Simulation summary

Ca2MnNi2 in C2/m, #12
functional: r2SCAN
formation energy from the elements: -0.08 eV per atom

Rb3SbTe3 in R3m, #160, constrained to the Cs3SbTe3 lattice
functional: PBEsol
lowest optical phonon frequency at Γ (imaginary shown as negative): 36.87 cm⁻¹